DFT results

With rev-vdW-DF2, we obtain for an adatom of O on free-standing monolayer WSe2 (2H) under 2% biaxial compression (remark: the same atoms are lower as another defect; not checked against measurements) an E^f[D^0] with O$_{2}$(g) as the reservoir of 0.41 eV.